- Cs2MgGeO4 (space group Pc): DFT-r2SCAN calculated bandgap 4.5 eV
- NaTl3W2O8 (space group P-3m1, trigonal): DFT-r2SCAN calculated bandgap 3.9 eV
- Tl2SrCdCl6 (space group R-3, rhombohedral): DFT-HSE06 calculated bandgap 5.2 eV
- RbReCl4 (space group Cmcm, orthorhombic): r2SCAN+rVV10 calculated bandgap 1.1 eV
- Rb3PaGe2O8 (space group P-3m1): DFT-HSE06 calculated bandgap 4.5 eV
- Ba2MnP2 (space group Ibam, orthorhombic): DFT-HSE06 calculated bandgap 1.3 eV
- RbYMgTe3 (space group Cmcm, orthorhombic): DFT-HSE06 calculated bandgap 2.4 eV
- Sr8AuSb5 (space group I-4): DFT-HSE06 calculated bandgap 1.2 eV
- RuV4S8 (space group P63/mmc, hexagonal): DFT-HSE06 calculated bandgap 0.0 eV
- YAgAu (space group P4/mmm): DFT-r2SCAN calculated bandgap 0.0 eV
- MnNiCu2 (space group I-4m2, tetragonal): DFT-r2SCAN calculated bandgap 0.0 eV
- Y4O(NO3)(OH)9 (space group P21): DFT-HSE06 calculated bandgap 5.3 eV
- La2CuScS5 (space group Cmc21): DFT-HSE06 calculated bandgap 0.9 eV
- Sc7PS5 (space group Cmcm, orthorhombic): DFT-HSE06 calculated bandgap 0.0 eV
- BaLuIO6 (space group P312, trigonal): DFT-HSE06 calculated bandgap 4.2 eV
- Pr2ZrSe5 (space group Pnma, orthorhombic): DFT-HSE06 (remark: 4f levels left out) calculated bandgap 1.4 eV
- KPb2BiCl8 (space group P2/m, monoclinic): DFT-HSE06 calculated bandgap 3.7 eV
- ordered Hg0.5Cd0.5CO3 (space group C2/c, monoclinic): DFT-r2SCAN calculated bandgap 2.0 eV
- Sr2P2TeO9 (space group P-1, triclinic): DFT-HSE06 calculated bandgap 5.1 eV
- K3InF4 (space group Pmn21, orthorhombic): DFT-HSE06 calculated bandgap 4.2 eV
- Ac2Sc2Ge2C (space group I4/mmm, tetragonal): DFT-HSE06 calculated bandgap 0.0 eV
- Rb2LiScCl6 (space group Fm-3m): DFT-HSE06 calculated bandgap 5.3 eV
- AgNiPdF6 (space group P42nm, tetragonal): r2SCAN+U calculated bandgap 0.0 eV
- Ca2Fe2O5 (space group Ima2, orthorhombic): DFT-HSE06 calculated bandgap 3.2 eV